| compound | system | theory | remark | isotropic ¹¹⁹Sn hyperfine coupling constant A_iso [MHz] | ¹¹⁹Sn dipolar hyperfine coupling T (A∥ = a_iso + 2T) [MHz] |
|---|---|---|---|---|---|
| rutile tin dioxide | Y_{Sn}, charge 0, spin 1/2, about Cs symmetry, nucleus: Sn with 6 O at 2.06 to 2.08 Å, 4.74 Å from the atom with the most spin, mean of 2 alike | HSE06 | the isotropic part lacks core polarization | 19.2 | -0.94 |